DFT results

| Crystal | Space group | Case | Method | Remark | Result |
|---|---|---|---|---|---|
| Mn₃FeS₄ | Pmn2₁, no. 31 | - | r²SCAN | - | formation energy from the elements -0.95 eV atom⁻¹ |
| NaAgMoO₄ | Imma, no. 74 | - | HSE | - | volume 14.2 Å^3/atom |
| HfFeCoH3 | C2 | double counting: fixed, bands: r2scan, kelvin: 600 | r2SCAN+DMFT at 600 K with a fixed double counting, paramagnetic | - | DMFT spectral gap in the paramagnetic state 0.0 eV; largest long-time local moment (z component, paramagnetic DMFT) 0.65 μ_B; largest instantaneous local magnetic moment along one axis from DMFT 1.87 μ_B |
| Mg₂MoO₅ | Cc, no. 9 | - | r²SCAN | - | volumetric mass density 4.20 g/cc; decomposition energy ΔEd (compound minus competing phases) 72 meV per atom |
| Mn₄Fe₃ | I4/mmm, no. 139 | - | r²SCAN | - | volumetric mass density 7.11 g/cc; decomposition energy ΔEd (compound minus competing phases) 36 meV per atom; atomisation energy per atom 3.81 eV atom⁻¹; Fermi-level density of states 0.71 per eV per atom |
| Ti₂Co₃RhIn₂ | P4₂/mcm, no. 132 | - | r²SCAN | - | volume 14.5 Å^3/atom |
| Zr₆ZnO | P-1, no. 2 | - | r²SCAN | - | volume 19.6 Å^3/atom |
| MnHf₂TaN₅ | C2/m, no. 12 | - | r²SCAN | - | volumetric mass density 9.72 g/cc; decomposition energy ΔEd (compound minus competing phases) 27 meV per atom; atomisation energy per atom 6.75 eV atom⁻¹ |
| Cd₃Te₂Se | Imm2, no. 44 | - | r2SCAN+rVV10 | - | formation energy from the elements -0.58 eV atom⁻¹ |
| BiSeO2 | P4/nmm | - | r2SCAN+rVV10 | - | volumetric mass density 7.97 g/cc; decomposition energy ΔEd (compound minus competing phases) 219 meV per atom; atomisation energy per atom 3.59 eV atom⁻¹; Fermi-level density of states 0.30 per eV per atom |
| Fe₂Ir₄ZnAl | P4/mmm, no. 123 | - | r²SCAN | - | max. atomic moment 3.46 μ_B; Js 0.98 T; magnitude of the spin polarisation P at the Fermi energy 71 %; energy gain of the FM state over the most stable alternative spin configuration 161 meV per magnetic atom |
| AuHfTiO₅ | P1, no. 1 | - | r2SCAN+U | - | net magnetization 0.00 μB/atom |
| CuNi₄Se₅ | Pmmn, no. 59 | - | r2SCAN+rVV10 | - | formation energy from the elements -0.30 eV atom⁻¹ |
| Cs2Mn2SnGeF6 | C2221 | - | HSE | - | HSE06-calculated average altermagnetic (AM) splitting of opposite-spin bands 0.143 eV |
| Bi3O4 | P-1 | - | r2SCAN+rVV10 | - | volume 17.6 Å^3/atom |
| (011)-oriented AgCuFeAlTe₄ surface | Pmm2, no. 25 | - | r2SCAN+rVV10 | may be polar | surface formation energy 0.47 J/m² |
| La₅AsP₃ | Cm, no. 8 | - | HSE | - | calculated Eg 0.00 eV |
| PdScAlTe₅ | P-3m1, no. 164 | - | r2SCAN+rVV10 | - | formation energy from the elements -0.73 eV atom⁻¹ |
| Fe6GeSi | P4/mmm | - | r2SCAN with spin-orbit coupling in second variation | - | orbital magnetic moment of the most magnetic atom (r2SCAN) 0.039 μ_B |
| BiGaO₃ | P6₃/mmc, no. 194 | - | r²SCAN | - | clamped-ion permittivity ε∞ computed with the r2SCAN functional 5.40 |
| Ga4GeSb2Se | I-42m | - | r2SCAN+rVV10 | - | calculated Eg 0.37 eV |
| Zr₃TaN₄ | Pm-3m, no. 221 | - | r²SCAN | - | rigidity modulus 155 GPa; Young modulus 394 GPa |
| InSn2I5 | I4/mcm | - | HSEsol | - | formation energy from the elements -0.50 eV atom⁻¹ |
| GeSbSe4 | Imm2 | - | PET-MAD, harmonic, on a structure that the potential relaxed and DFT didn't | - | minimum optical mode frequency at Γ from a machine-learning force field (MLFF, imaginary modes negative) 9 cm^-1; MLIP highest zone-center phonon frequency without the non-analytical correction 307 cm^-1; lowest vibrational wavenumber among modes that double the unit cell (machine-learned force field, negative when imaginary) -7 cm^-1; maximum phonon frequency (machine-learning potential) 311 cm^-1 |